Relaxed structures from a DFT study of the reaction OH* + EtOH → OEt* + H2O (surface group's replacement) on amorphous InGaZnO4 with 6.9 OH per nm²

They can include metastable forms, forms that only their symmetry keeps from distorting, and reference structures, such as a clean host or a free molecule. Many lattices were held, and may come from another functional. Learned potentials proposed many of the starting structures, and made any amorphous part.

A slab (2 C, 12 Ga, 20 H, 12 In, 56 O and 12 Zn atoms), relaxed in r2SCAN+rVV10 with the first 49 atoms held:
114
Lattice="10.829 0 0 0.3179 10.7511 0 0 0 27.5" pbc="T T F"
H 6.159 1.301 6.038
H 9.985 6.903 6
O 6.706 1.677 6.732
H 1.831 8.44 6.737
O 10.09 6.826 6.95
O 8.868 9.608 7.05
H 6.772 5.285 7.134
O 2.513 8.651 7.381
H 3.297 10.146 7.561
Zn 3.717 7.121 7.902
Zn 6.086 3.032 8.03
O 6.423 4.947 7.963
O 2.601 5.678 8.016
In 7.698 0.346 8.124
Zn 0.766 6.134 8.088
Ga 9.493 8.29 8.071
O 3.888 10.652 8.162
O 5.386 7.717 8.442
O 4.489 2.702 9.114
O 0.259 7.92 9.051
O 1.716 3.176 9.243
Zn 1.709 9.127 9.236
Ga 4.83 9.322 9.173
O 7.258 2.042 9.269
In 2.622 1.39 9.402
H 9.552 5.044 9.396
O 10.501 5.272 9.447
O 6.345 10.305 9.376
O 8.415 7.617 9.45
In 3.377 4.463 9.578
In 6.727 6.307 9.645
O 9.246 10.389 9.787
O 0.994 0.127 9.881
O 3.435 8.629 10.243
In 5.629 1.426 10.6
O 8.09 4.944 10.619
O 4.987 5.459 10.582
Ga 10.218 0.599 10.681
O 9.913 2.411 10.734
Zn 8.079 2.971 10.749
In 10.23 7.105 10.838
In 7.68 9.351 10.783
In 0.573 3.853 10.89
O 3.678 0.929 11.12
O 2.184 5.177 11.183
Zn 4.381 7.154 11.381
O 6.287 7.765 11.385
O 6.467 2.804 11.964
Zn 2.419 8.977 11.968
O 0.573 8.492 11.89
O 6.6 0.081 11.988
O 1.536 2.352 12.112
O 10.387 5.508 12.214
Zn 5.674 4.581 12.299
O 8.779 8.311 12.449
O 9.957 0.339 12.531
Ga 8.673 4.921 12.501
Ga 2.903 1.199 12.871
O 3.311 7.324 12.908
Ga 7.124 7.54 13.073
Ga 10.288 9.33 13.095
O 7.165 5.713 13.221
O 8.861 3.228 13.294
In 2.316 5.432 13.272
O 3.056 10.104 13.328
In 10.743 2.19 13.441
In 6.603 1.326 13.585
O 4.263 4.615 13.67
O 4.466 1.636 13.89
Zn 4.128 8.623 14.135
O 6.03 8.496 14.196
O 1.636 1.336 14.45
O 1.01 4.083 14.509
Ga 4.719 3.234 14.772
O 1.342 6.642 14.821
O 10.842 9.625 14.844
O 6.59 2.978 15.005
O 7.459 0.105 15.099
Ga 8.428 3.359 15.204
Zn 1.94 10.293 15.176
O 9.177 5.062 15.301
H 1.906 7.298 15.29
O 9.847 2.123 15.512
O 8.405 8.016 15.503
Ga 7.025 9.244 15.566
Zn 9.289 0.31 15.721
Ga 0.235 5.381 15.703
O 2.962 8.688 15.748
In 1.447 2.549 16.095
O 3.589 3.205 16.291
Zn 10.341 8.437 16.281
Ga 8.529 6.417 16.39
H 3.47 8.794 16.562
H 3.574 4.048 16.761
O 1.459 0.659 17.033
O 10.314 6.678 16.964
H 6.5 1.336 17.097
O 6.013 9.096 17.081
O 0.94 4.296 17.177
O 8.136 3.511 17.332
O 7.142 5.901 17.445
O 10.003 10.069 17.39
H 0.68 0.393 17.543
H 7.509 4.252 17.532
H 5.904 9.931 17.546
H 6.514 6.619 17.595
H 0.388 4.343 17.964
H 9.308 9.955 18.046
C 6.607 1.748 18.104
H 8.775 1.734 18.059
H 5.786 2.45 18.274
C 7.951 2.426 18.256
H 6.52 0.943 18.842
H 8.081 2.824 19.269

A slab (2 C, 12 Ga, 20 H, 12 In, 56 O and 12 Zn atoms), relaxed in r2SCAN+rVV10 with the first 49 atoms held:
114
Lattice="10.829 0 0 0.3179 10.7511 0 0 0 27.5" pbc="T T F"
H 6.159 1.301 6.038
H 9.985 6.903 6
O 6.706 1.677 6.732
H 1.831 8.44 6.737
O 10.09 6.826 6.95
O 8.868 9.608 7.05
H 6.772 5.285 7.134
O 2.513 8.651 7.381
H 3.297 10.146 7.561
Zn 3.717 7.121 7.902
Zn 6.086 3.032 8.03
O 6.423 4.947 7.963
O 2.601 5.678 8.016
In 7.698 0.346 8.124
Zn 0.766 6.134 8.088
Ga 9.493 8.29 8.071
O 3.888 10.652 8.162
O 5.386 7.717 8.442
O 4.489 2.702 9.114
O 0.259 7.92 9.051
O 1.716 3.176 9.243
Zn 1.709 9.127 9.236
Ga 4.83 9.322 9.173
O 7.258 2.042 9.269
In 2.622 1.39 9.402
H 9.552 5.044 9.396
O 10.501 5.272 9.447
O 6.345 10.305 9.376
O 8.415 7.617 9.45
In 3.377 4.463 9.578
In 6.727 6.307 9.645
O 9.246 10.389 9.787
O 0.994 0.127 9.881
O 3.435 8.629 10.243
In 5.629 1.426 10.6
O 8.09 4.944 10.619
O 4.987 5.459 10.582
Ga 10.218 0.599 10.681
O 9.913 2.411 10.734
Zn 8.079 2.971 10.749
In 10.23 7.105 10.838
In 7.68 9.351 10.783
In 0.573 3.853 10.89
O 3.678 0.929 11.12
O 2.184 5.177 11.183
Zn 4.381 7.154 11.381
O 6.287 7.765 11.385
O 6.467 2.804 11.964
Zn 2.419 8.977 11.968
O 0.566 8.498 11.897
O 6.597 0.076 11.996
O 1.529 2.341 12.111
O 10.404 5.498 12.191
Zn 5.676 4.574 12.288
O 9.953 0.34 12.535
Ga 8.693 4.938 12.539
O 8.767 8.311 12.463
Ga 2.889 1.199 12.868
O 3.325 7.335 12.913
Ga 7.114 7.526 13.074
Ga 10.279 9.333 13.103
O 7.135 5.701 13.203
O 8.833 3.2 13.266
In 2.339 5.435 13.258
O 3.025 10.11 13.338
In 10.72 2.206 13.434
In 6.622 1.329 13.585
O 4.274 4.615 13.678
O 4.453 1.618 13.889
Zn 4.118 8.651 14.133
O 6.018 8.495 14.204
O 1.574 1.325 14.454
O 1.051 4.079 14.47
Ga 4.719 3.216 14.764
O 1.334 6.683 14.767
O 10.779 9.611 14.871
O 6.589 2.954 14.989
O 9.255 5.203 14.962
O 7.484 0.084 15.103
Ga 8.408 3.495 15.17
Zn 1.876 10.282 15.171
H 1.895 7.323 15.258
O 8.339 7.86 15.522
Ga 7.091 9.212 15.519
O 9.794 2.224 15.578
Ga 0.236 5.406 15.598
O 2.942 8.703 15.747
Zn 9.3 0.383 15.764
In 1.432 2.559 16.087
O 3.584 3.204 16.287
Zn 10.211 8.377 16.267
Ga 8.521 6.215 16.422
H 3.389 8.819 16.592
H 3.497 4.084 16.675
O 7.923 4.42 16.93
O 1.424 0.669 17.038
O 10.28 6.597 16.967
O 0.98 4.352 17.102
O 6.153 9.067 17.128
O 9.946 10.029 17.374
H 7.335 1.864 17.484
H 0.648 0.408 17.555
H 6.114 9.875 17.649
H 6.734 7.753 17.661
O 7.173 6.843 17.844
H 0.506 4.501 17.926
H 6.476 6.185 17.942
H 9.298 9.997 18.083
H 6.093 2.898 18.184
C 8.076 3.768 18.185
C 7.136 2.583 18.286
H 9.117 3.426 18.299
H 7.881 4.489 18.99
H 7.263 2.082 19.251

A slab (2 C, 12 Ga, 20 H, 12 In, 56 O and 12 Zn atoms), relaxed in r2SCAN+rVV10 with the first 49 atoms held:
114
Lattice="10.829 0 0 0.3179 10.7511 0 0 0 27.5" pbc="T T F"
H 6.159 1.301 6.038
H 9.985 6.903 6
O 6.706 1.677 6.732
H 1.831 8.44 6.737
O 10.09 6.826 6.95
O 8.868 9.608 7.05
H 6.772 5.285 7.134
O 2.513 8.651 7.381
H 3.297 10.146 7.561
Zn 3.717 7.121 7.902
Zn 6.086 3.032 8.03
O 6.423 4.947 7.963
O 2.601 5.678 8.016
In 7.698 0.346 8.124
Zn 0.766 6.134 8.088
Ga 9.493 8.29 8.071
O 3.888 10.652 8.162
O 5.386 7.717 8.442
O 4.489 2.702 9.114
O 0.259 7.92 9.051
O 1.716 3.176 9.243
Zn 1.709 9.127 9.236
Ga 4.83 9.322 9.173
O 7.258 2.042 9.269
In 2.622 1.39 9.402
H 9.552 5.044 9.396
O 10.501 5.272 9.447
O 6.345 10.305 9.376
O 8.415 7.617 9.45
In 3.377 4.463 9.578
In 6.727 6.307 9.645
O 9.246 10.389 9.787
O 0.994 0.127 9.881
O 3.435 8.629 10.243
In 5.629 1.426 10.6
O 8.09 4.944 10.619
O 4.987 5.459 10.582
Ga 10.218 0.599 10.681
O 9.913 2.411 10.734
Zn 8.079 2.971 10.749
In 10.23 7.105 10.838
In 7.68 9.351 10.783
In 0.573 3.853 10.89
O 3.678 0.929 11.12
O 2.184 5.177 11.183
Zn 4.381 7.154 11.381
O 6.287 7.765 11.385
O 6.467 2.804 11.964
Zn 2.419 8.977 11.968
O 0.567 8.498 11.889
O 6.597 0.078 11.984
O 1.538 2.355 12.111
O 10.384 5.512 12.214
Zn 5.673 4.578 12.302
O 9.96 0.339 12.532
Ga 8.67 4.921 12.494
O 8.771 8.309 12.48
Ga 2.905 1.192 12.873
O 3.321 7.324 12.911
Ga 7.108 7.532 13.063
Ga 10.289 9.334 13.107
O 7.168 5.71 13.225
O 8.867 3.254 13.321
In 2.32 5.431 13.274
O 3.07 10.095 13.325
In 10.746 2.197 13.441
In 6.621 1.326 13.582
O 4.262 4.606 13.669
O 4.475 1.621 13.883
Zn 4.142 8.618 14.145
O 6.054 8.454 14.236
O 1.639 1.326 14.442
O 1.004 4.086 14.51
Ga 4.718 3.219 14.765
O 1.358 6.636 14.818
O 10.835 9.598 14.86
O 7.515 0.079 15.046
O 6.589 2.976 14.992
Ga 8.431 3.361 15.236
Zn 1.948 10.283 15.181
H 1.909 7.299 15.29
O 9.17 5.062 15.43
O 9.873 2.126 15.497
Ga 6.979 9.294 15.611
Zn 9.32 0.316 15.726
Ga 0.254 5.387 15.718
O 2.976 8.688 15.753
O 8.329 8.072 15.871
In 1.439 2.536 16.093
O 3.597 3.181 16.289
Zn 10.338 8.476 16.366
H 3.518 8.842 16.539
Ga 8.587 6.41 16.574
H 3.561 4.026 16.753
O 1.486 0.651 17.028
O 10.399 6.696 17
O 5.765 9.487 16.963
H 7.304 1.39 17.136
H 5.545 10.411 17.122
O 0.981 4.294 17.176
O 8.051 3.288 17.32
O 10.084 10.144 17.424
H 0.702 0.381 17.533
H 7.646 4.157 17.599
O 7.374 5.736 17.759
C 7.252 2.212 17.857
H 6.204 2.531 17.897
H 6.609 6.3 17.907
H 0.462 4.344 17.985
H 9.399 10.075 18.097
H 8.82 1.501 19.144
C 7.771 1.8 19.214
H 7.189 0.956 19.599
H 7.694 2.62 19.932

A slab (2 C, 12 Ga, 20 H, 12 In, 56 O and 12 Zn atoms), relaxed in r2SCAN+rVV10 with the first 49 atoms held:
114
Lattice="10.829 0 0 0.3179 10.7511 0 0 0 27.5" pbc="T T F"
H 6.159 1.301 6.038
H 9.985 6.903 6
O 6.706 1.677 6.732
H 1.831 8.44 6.737
O 10.09 6.826 6.95
O 8.868 9.608 7.05
H 6.772 5.285 7.134
O 2.513 8.651 7.381
H 3.297 10.146 7.561
Zn 3.717 7.121 7.902
Zn 6.086 3.032 8.03
O 6.423 4.947 7.963
O 2.601 5.678 8.016
In 7.698 0.346 8.124
Zn 0.766 6.134 8.088
Ga 9.493 8.29 8.071
O 3.888 10.652 8.162
O 5.386 7.717 8.442
O 4.489 2.702 9.114
O 0.259 7.92 9.051
O 1.716 3.176 9.243
Zn 1.709 9.127 9.236
Ga 4.83 9.322 9.173
O 7.258 2.042 9.269
In 2.622 1.39 9.402
H 9.552 5.044 9.396
O 10.501 5.272 9.447
O 6.345 10.305 9.376
O 8.415 7.617 9.45
In 3.377 4.463 9.578
In 6.727 6.307 9.645
O 9.246 10.389 9.787
O 0.994 0.127 9.881
O 3.435 8.629 10.243
In 5.629 1.426 10.6
O 8.09 4.944 10.619
O 4.987 5.459 10.582
Ga 10.218 0.599 10.681
O 9.913 2.411 10.734
Zn 8.079 2.971 10.749
In 10.23 7.105 10.838
In 7.68 9.351 10.783
In 0.573 3.853 10.89
O 3.678 0.929 11.12
O 2.184 5.177 11.183
Zn 4.381 7.154 11.381
O 6.287 7.765 11.385
O 6.467 2.804 11.964
Zn 2.419 8.977 11.968
O 0.575 8.496 11.882
O 6.598 0.079 11.988
O 1.528 2.354 12.115
O 10.385 5.505 12.217
Zn 5.678 4.581 12.296
O 8.785 8.312 12.432
O 9.95 0.348 12.53
Ga 8.672 4.908 12.499
Ga 2.899 1.201 12.866
O 3.315 7.327 12.91
Ga 7.137 7.535 13.07
Ga 10.289 9.338 13.085
O 7.173 5.71 13.227
O 8.859 3.239 13.332
In 2.315 5.433 13.269
O 3.067 10.103 13.326
In 10.738 2.2 13.457
In 6.611 1.316 13.589
O 4.262 4.614 13.662
O 4.465 1.627 13.879
Zn 4.145 8.624 14.131
O 6.048 8.492 14.199
O 1.636 1.342 14.446
O 1.016 4.077 14.518
Ga 4.711 3.225 14.755
O 1.35 6.634 14.817
O 10.879 9.64 14.817
O 6.578 2.958 14.999
O 7.497 0.094 15.091
Zn 1.974 10.297 15.166
Ga 8.404 3.344 15.255
H 1.927 7.284 15.278
O 9.185 5.021 15.423
O 8.478 8.011 15.425
O 9.844 2.13 15.545
Ga 7.084 9.222 15.548
Zn 9.329 0.304 15.736
Ga 0.258 5.364 15.723
O 2.972 8.674 15.741
In 1.462 2.538 16.107
Zn 10.444 8.43 16.241
O 3.604 3.198 16.289
Ga 8.592 6.473 16.409
H 3.459 8.767 16.569
H 3.583 4.044 16.755
O 1.512 0.646 17.03
O 10.382 6.698 16.965
O 6.124 8.996 17.091
O 0.985 4.29 17.193
H 7.438 0.821 17.397
O 7.867 3.528 17.392
O 10.121 10.042 17.366
H 0.723 0.36 17.516
H 5.942 2.741 17.528
H 7.542 4.462 17.48
O 7.231 6.062 17.533
H 6.613 6.801 17.623
H 6.069 9.788 17.633
H 0.442 4.329 17.988
C 6.873 2.759 18.106
H 9.48 9.953 18.077
C 7.377 1.362 18.346
H 8.364 1.38 18.817
H 6.687 0.828 19.006
H 6.689 3.277 19.053

A slab (2 C, 12 Ga, 20 H, 12 In, 56 O and 12 Zn atoms), relaxed in r2SCAN+rVV10 with the first 49 atoms held:
114
Lattice="10.829 0 0 0.3179 10.7511 0 0 0 27.5" pbc="T T F"
H 6.159 1.301 6.038
H 9.985 6.903 6
O 6.706 1.677 6.732
H 1.831 8.44 6.737
O 10.09 6.826 6.95
O 8.868 9.608 7.05
H 6.772 5.285 7.134
O 2.513 8.651 7.381
H 3.297 10.146 7.561
Zn 3.717 7.121 7.902
Zn 6.086 3.032 8.03
O 6.423 4.947 7.963
O 2.601 5.678 8.016
In 7.698 0.346 8.124
Zn 0.766 6.134 8.088
Ga 9.493 8.29 8.071
O 3.888 10.652 8.162
O 5.386 7.717 8.442
O 4.489 2.702 9.114
O 0.259 7.92 9.051
O 1.716 3.176 9.243
Zn 1.709 9.127 9.236
Ga 4.83 9.322 9.173
O 7.258 2.042 9.269
In 2.622 1.39 9.402
H 9.552 5.044 9.396
O 10.501 5.272 9.447
O 6.345 10.305 9.376
O 8.415 7.617 9.45
In 3.377 4.463 9.578
In 6.727 6.307 9.645
O 9.246 10.389 9.787
O 0.994 0.127 9.881
O 3.435 8.629 10.243
In 5.629 1.426 10.6
O 8.09 4.944 10.619
O 4.987 5.459 10.582
Ga 10.218 0.599 10.681
O 9.913 2.411 10.734
Zn 8.079 2.971 10.749
In 10.23 7.105 10.838
In 7.68 9.351 10.783
In 0.573 3.853 10.89
O 3.678 0.929 11.12
O 2.184 5.177 11.183
Zn 4.381 7.154 11.381
O 6.287 7.765 11.385
O 6.467 2.804 11.964
Zn 2.419 8.977 11.968
O 0.568 8.495 11.895
O 6.598 0.079 11.986
O 1.538 2.356 12.115
O 10.387 5.511 12.215
Zn 5.673 4.579 12.302
O 9.963 0.337 12.533
Ga 8.673 4.921 12.495
O 8.772 8.311 12.475
Ga 2.906 1.195 12.872
O 3.315 7.326 12.909
Ga 7.11 7.536 13.064
Ga 10.29 9.332 13.11
O 7.17 5.713 13.225
O 8.87 3.242 13.301
In 2.315 5.438 13.273
O 3.06 10.101 13.325
In 10.746 2.191 13.442
In 6.61 1.329 13.584
O 4.259 4.616 13.668
O 4.47 1.635 13.885
Zn 4.129 8.625 14.144
O 6.038 8.466 14.217
O 1.639 1.328 14.445
O 1.01 4.091 14.512
Ga 4.728 3.234 14.766
O 1.334 6.655 14.814
O 10.829 9.61 14.866
O 6.594 3.002 14.972
O 7.488 0.095 15.063
Ga 8.428 3.353 15.212
Zn 1.937 10.29 15.19
H 1.894 7.307 15.29
O 9.177 5.056 15.369
O 9.864 2.131 15.503
Ga 6.974 9.29 15.589
Zn 9.29 0.323 15.734
Ga 0.243 5.395 15.71
O 8.343 8.065 15.747
O 2.97 8.698 15.759
In 1.481 2.558 16.081
O 3.613 3.192 16.291
Zn 10.313 8.468 16.352
Ga 8.532 6.402 16.475
H 3.527 8.852 16.536
H 3.596 4.029 16.772
O 1.472 0.682 17.041
O 10.333 6.682 16.995
O 5.785 9.377 16.974
O 1.012 4.322 17.159
O 7.964 3.275 17.31
H 5.671 10.278 17.293
O 10.056 10.134 17.422
H 0.679 0.415 17.531
H 7.458 4.093 17.548
O 7.19 5.766 17.534
H 6.487 6.408 17.677
H 9.723 2.457 17.919
H 0.588 4.419 18.017
H 9.374 10.065 18.096
C 8.827 2.873 18.387
H 9.608 4.859 18.799
H 8.329 2.061 18.932
C 9.161 4.01 19.328
H 8.266 4.385 19.831
H 9.86 3.661 20.093

A slab (2 C, 12 Ga, 20 H, 12 In, 56 O and 12 Zn atoms), relaxed in r2SCAN+rVV10 with the first 49 atoms held:
114
Lattice="10.829 0 0 0.3179 10.7511 0 0 0 27.5" pbc="T T F"
H 6.159 1.301 6.038
H 9.985 6.903 6
O 6.706 1.677 6.732
H 1.832 8.44 6.737
O 10.09 6.826 6.95
O 8.868 9.608 7.05
H 6.772 5.285 7.134
O 2.513 8.651 7.381
H 3.297 10.146 7.561
Zn 3.717 7.121 7.902
Zn 6.086 3.032 8.03
O 6.423 4.947 7.963
O 2.601 5.678 8.016
In 7.698 0.346 8.124
Zn 0.766 6.134 8.088
Ga 9.493 8.29 8.071
O 3.888 10.652 8.162
O 5.386 7.717 8.442
O 4.489 2.702 9.114
O 0.259 7.92 9.051
O 1.716 3.176 9.243
Zn 1.709 9.127 9.236
Ga 4.83 9.322 9.173
O 7.258 2.042 9.269
In 2.622 1.39 9.402
H 9.552 5.044 9.396
O 10.501 5.272 9.447
O 8.415 7.617 9.45
O 6.345 10.305 9.376
In 3.377 4.463 9.578
In 6.727 6.307 9.645
O 9.246 10.39 9.787
O 0.994 0.127 9.881
O 3.435 8.628 10.243
In 5.629 1.426 10.6
O 8.09 4.944 10.619
O 4.987 5.459 10.582
Ga 10.218 0.599 10.681
O 9.913 2.411 10.734
Zn 8.079 2.971 10.749
In 10.23 7.105 10.838
In 7.68 9.351 10.783
In 0.573 3.853 10.89
O 3.678 0.929 11.12
O 2.184 5.177 11.183
Zn 4.381 7.154 11.381
O 6.286 7.765 11.385
O 6.467 2.804 11.964
Zn 2.419 8.978 11.968
O 0.566 8.508 11.879
O 6.586 0.071 11.98
O 1.537 2.367 12.135
O 10.407 5.539 12.223
Zn 5.663 4.572 12.298
Ga 8.677 4.979 12.439
O 8.768 8.318 12.444
O 9.965 0.354 12.533
Ga 2.895 1.197 12.869
O 3.295 7.319 12.907
Ga 7.117 7.545 13.097
Ga 10.28 9.342 13.085
O 8.917 3.3 13.204
O 7.177 5.711 13.231
In 2.288 5.434 13.288
O 3.023 10.113 13.334
In 10.769 2.184 13.488
In 6.538 1.26 13.604
O 4.246 4.604 13.66
O 4.454 1.645 13.871
O 5.983 8.486 14.204
Zn 4.081 8.622 14.154
O 1.662 1.363 14.489
O 0.98 4.07 14.568
Ga 4.718 3.237 14.776
O 1.282 6.609 14.84
O 10.803 9.629 14.839
O 6.592 2.94 15.025
Ga 8.392 3.339 15.007
O 7.405 0.042 15.096
Zn 1.879 10.323 15.204
H 1.825 7.303 15.277
O 8.373 7.898 15.415
O 9.719 2.094 15.453
O 9.101 4.909 15.603
Ga 7.029 9.168 15.573
O 2.87 8.697 15.726
Zn 9.216 0.3 15.753
Ga 0.198 5.345 15.788
In 1.611 2.589 16.144
Zn 10.284 8.405 16.228
O 3.682 3.15 16.312
Ga 8.461 6.39 16.5
H 3.292 8.72 16.592
O 1.429 0.687 17.047
O 10.275 6.679 16.985
H 4.092 3.68 17.058
H 3.043 6.099 17.076
O 0.93 4.267 17.239
O 6.162 8.979 17.173
O 9.944 10.017 17.366
H 0.638 0.464 17.559
O 7.022 6.209 17.584
H 4.337 7.176 17.644
H 5.994 9.809 17.629
H 6.63 7.097 17.677
H 5.725 5.066 17.874
H 0.393 4.257 18.037
C 3.521 6.52 17.964
O 4.935 4.538 18.146
H 9.28 9.931 18.056
H 2.775 7.121 18.496
C 4.048 5.411 18.851
H 3.227 4.782 19.207
H 4.563 5.819 19.729

A slab (2 C, 12 Ga, 20 H, 12 In, 56 O and 12 Zn atoms), relaxed in r2SCAN+rVV10 with the first 49 atoms held:
114
Lattice="10.829 0 0 0.3179 10.7511 0 0 0 27.5" pbc="T T F"
H 6.159 1.301 6.038
H 9.985 6.903 6
O 6.706 1.677 6.732
H 1.831 8.44 6.737
O 10.09 6.826 6.95
O 8.868 9.608 7.05
H 6.772 5.285 7.134
O 2.513 8.651 7.381
H 3.297 10.146 7.561
Zn 3.717 7.121 7.902
Zn 6.086 3.032 8.03
O 6.423 4.947 7.963
O 2.601 5.678 8.016
In 7.698 0.346 8.124
Zn 0.766 6.134 8.088
Ga 9.493 8.29 8.071
O 3.888 10.652 8.162
O 5.386 7.717 8.442
O 4.489 2.702 9.114
O 0.259 7.92 9.051
O 1.716 3.176 9.243
Zn 1.709 9.127 9.236
Ga 4.83 9.322 9.173
O 7.258 2.042 9.269
In 2.622 1.39 9.402
H 9.552 5.044 9.396
O 10.501 5.272 9.447
O 6.345 10.305 9.376
O 8.415 7.617 9.45
In 3.377 4.463 9.578
In 6.727 6.307 9.645
O 9.246 10.389 9.787
O 0.994 0.127 9.881
O 3.435 8.629 10.243
In 5.629 1.426 10.6
O 8.09 4.944 10.619
O 4.987 5.459 10.582
Ga 10.218 0.599 10.681
O 9.913 2.411 10.734
Zn 8.079 2.971 10.749
In 10.23 7.105 10.838
In 7.68 9.351 10.783
In 0.573 3.853 10.89
O 3.678 0.929 11.12
O 2.184 5.177 11.183
Zn 4.381 7.154 11.381
O 6.287 7.765 11.385
O 6.467 2.804 11.964
Zn 2.419 8.977 11.968
O 0.569 8.508 11.876
O 6.575 0.067 11.992
O 1.555 2.377 12.118
O 10.398 5.533 12.221
Zn 5.622 4.54 12.33
Ga 8.669 4.969 12.44
O 8.767 8.304 12.436
O 9.941 0.341 12.522
Ga 2.922 1.227 12.89
O 3.295 7.313 12.908
Ga 7.117 7.527 13.088
Ga 10.269 9.329 13.076
O 8.919 3.288 13.212
O 7.171 5.695 13.24
In 2.297 5.409 13.276
O 3.077 10.113 13.32
In 10.755 2.167 13.422
In 6.48 1.268 13.617
O 4.226 4.582 13.696
O 4.443 1.736 13.916
Zn 4.101 8.62 14.132
O 5.999 8.446 14.228
O 1.601 1.311 14.438
O 0.978 4.054 14.549
O 1.277 6.61 14.804
O 10.803 9.618 14.821
Ga 4.745 3.324 14.949
Ga 8.42 3.319 15.02
O 7.41 0.029 15.081
O 6.633 2.894 15.06
H 1.829 7.291 15.249
Zn 1.886 10.281 15.157
O 8.417 7.892 15.405
O 9.777 2.089 15.473
O 9.136 4.893 15.604
Ga 7.065 9.15 15.572
Zn 9.22 0.29 15.724
O 2.894 8.678 15.728
Ga 0.232 5.329 15.765
H 3.354 5.671 15.948
In 1.401 2.483 16.118
H 4.675 6.828 16.149
Zn 10.33 8.403 16.224
O 3.523 2.832 16.336
O 5.135 4.842 16.487
Ga 8.535 6.394 16.483
C 4.205 5.937 16.577
H 3.326 8.784 16.583
H 5.995 5.191 16.862
O 1.324 0.579 17.021
O 10.338 6.675 16.977
H 3.753 3.376 17.099
O 0.938 4.238 17.223
O 6.223 8.927 17.186
O 9.921 10.004 17.353
H 0.525 0.303 17.497
O 7.109 6.158 17.575
H 6.011 9.75 17.635
H 6.696 7.034 17.7
H 0.413 4.294 18.028
C 3.755 6.174 18.002
H 2.997 6.963 18.03
H 9.24 9.901 18.024
H 3.295 5.273 18.418
H 4.59 6.469 18.642

A slab (2 C, 12 Ga, 18 H, 12 In, 55 O and 12 Zn atoms), relaxed in r2SCAN+rVV10 with the first 49 atoms held:
111
Lattice="10.829 0 0 0.3179 10.7511 0 0 0 27.5" pbc="T T F"
H 6.159 1.301 6.038
H 9.985 6.903 6
O 6.706 1.677 6.732
H 1.831 8.44 6.737
O 10.09 6.826 6.95
O 8.868 9.608 7.05
H 6.772 5.285 7.134
O 2.513 8.651 7.381
H 3.297 10.146 7.561
Zn 3.717 7.121 7.902
Zn 6.086 3.032 8.03
O 6.423 4.947 7.963
O 2.601 5.678 8.016
In 7.698 0.346 8.124
Zn 0.766 6.134 8.088
Ga 9.493 8.29 8.071
O 3.888 10.652 8.162
O 5.386 7.717 8.442
O 4.489 2.702 9.114
O 0.259 7.92 9.051
O 1.716 3.176 9.243
Zn 1.709 9.127 9.236
Ga 4.83 9.322 9.173
O 7.258 2.042 9.269
In 2.622 1.39 9.402
H 9.552 5.044 9.396
O 10.501 5.272 9.447
O 6.345 10.305 9.376
O 8.415 7.617 9.45
In 3.377 4.463 9.578
In 6.727 6.307 9.645
O 9.246 10.389 9.787
O 0.994 0.127 9.881
O 3.435 8.629 10.243
In 5.629 1.426 10.6
O 8.09 4.944 10.619
O 4.987 5.459 10.582
Ga 10.218 0.599 10.681
O 9.913 2.411 10.734
Zn 8.079 2.971 10.749
In 10.23 7.105 10.838
In 7.68 9.351 10.783
In 0.573 3.853 10.89
O 3.678 0.929 11.12
O 2.184 5.177 11.183
Zn 4.381 7.154 11.381
O 6.287 7.765 11.385
O 6.467 2.804 11.964
Zn 2.419 8.977 11.968
O 0.561 8.51 11.885
O 6.58 0.073 11.972
O 1.543 2.362 12.125
O 10.404 5.533 12.218
Zn 5.666 4.575 12.299
Ga 8.677 4.973 12.447
O 9.96 0.345 12.533
O 8.765 8.309 12.47
Ga 2.898 1.192 12.874
O 3.301 7.318 12.905
Ga 7.102 7.542 13.082
Ga 10.279 9.336 13.108
O 8.901 3.287 13.214
O 7.176 5.71 13.227
In 2.299 5.429 13.286
O 3.048 10.103 13.333
In 10.757 2.179 13.457
In 6.559 1.27 13.595
O 4.262 4.612 13.678
O 4.458 1.648 13.891
O 6.009 8.47 14.211
Zn 4.102 8.609 14.16
O 1.636 1.33 14.469
O 0.966 4.07 14.538
Ga 4.735 3.24 14.785
O 1.322 6.606 14.838
O 10.805 9.602 14.863
O 7.473 0.018 15.01
O 6.606 2.935 15.04
Ga 8.41 3.367 15.032
Zn 1.899 10.287 15.207
H 1.861 7.29 15.295
O 9.758 2.125 15.477
O 9.122 4.966 15.547
Ga 6.971 9.226 15.616
Zn 9.24 0.312 15.741
O 8.314 7.972 15.713
O 2.92 8.679 15.749
Ga 0.212 5.369 15.766
In 1.484 2.555 16.115
O 3.618 3.172 16.3
Zn 10.252 8.441 16.324
H 4.678 0.468 16.365
Ga 8.485 6.36 16.611
H 3.433 8.771 16.562
H 3.686 3.941 16.879
O 1.415 0.667 17.039
O 10.32 6.675 17.002
O 5.807 9.397 17.004
O 0.98 4.289 17.204
C 5.307 10.703 17.29
H 6.879 0.984 17.421
O 9.995 10.104 17.399
H 0.619 0.417 17.536
O 7.141 5.846 17.681
H 6.597 6.602 17.928
H 4.397 10.583 17.895
C 5.991 0.809 18.038
H 0.503 4.342 18.039
H 9.324 10.066 18.087
H 5.561 1.786 18.279
H 6.29 0.32 18.97
